Calculated properties

When RbKNa2MgZn3P4 in Cm is calculated with hybrid DFT (HSE06) (remark: doubtful: it includes the strain energy of another functional's geometry), the alloy formation enthalpy from the Fmm2 parent compounds K₂Na₂MgZn₃P₄ and Rb₂Na₂MgZn₃P₄ is 2.635 meV per atom.